Computed values

La2MgO4 [I4/mmm], (101) surface, ending in half a plane of MgO over O, from the bulk band edges by HSE06 → electron affinity 1.9 eV
BiCa2 [I4/mmm], (110)-oriented surface, top layer half a layer of Ca, then CaBi, from the bulk band edges by r2SCAN+rVV10 → electron affinity 2.2 eV
ordered GaAs0.75P0.25 [P-43m], (110)-oriented surface, top layer Ga2As2, then Ga2AsP, from the bulk band edges by HSE06 → electron affinity 3.7 eV
beta-OsP4 [P-1], (11-2)-oriented surface, top layer 2 P, then 3 P, from the bulk band edges by HSE06 → electron affinity 4.1 eV
ordered MgSe0.2S0.8 [I4/mmm], (112)-oriented surface, top layer half a layer of MgSe, then MgS, from the bulk band edges by r2SCAN → electron affinity 2.3 eV
AgCdCuS4Si [I-4], (001)-oriented surface, top layer Cu (out of AgCu), then 2 S, from the bulk band edges by HSE06 → electron affinity 3.7 eV
FSSm [P4/nmm], (101)-oriented surface, top layer S, then F, from the bulk band edges by r2SCAN (remark: 4f levels left out) → electron affinity 4.7 eV
F2Mn3O4Si [Pnma], (100)-oriented surface, top layer 2 F, then MnO, from the bulk band edges by r2SCAN+U → electron affinity 3.0 eV
BaPd2S4 [P21/m], (010)-oriented surface, top layer half a layer of PdS2, then BaPdS2, from the bulk band edges by r2SCAN → electron affinity 4.6 eV
FePS [P21/c], (010)-oriented surface, top layer PS, then 2 Fe, from the bulk band edges by r2SCAN → electron affinity 4.8 eV
O5STe [P-1], (001)-oriented surface, top layer O (out of SO), then O, O, S (out of SO) and O, from the bulk band edges by r2SCAN+rVV10 → electron affinity 5.0 eV
K2HgCl4·H2O [Pbam], (001)-oriented surface, top layer K2Cl2, then 2 H, from the bulk band edges by HSE06 → electron affinity 2.5 eV